Computed values

When the reaction CH3CO* → CH3C* + O* on Ru(10-11) is calculated with r2SCAN+rVV10//rev-vdW-DF2 (remark: the same calculation in rev-vdW-DF2 missed its lab check), the forward barrier Ea,fwd, referenced to the adsorbed reactant is 0.56 eV.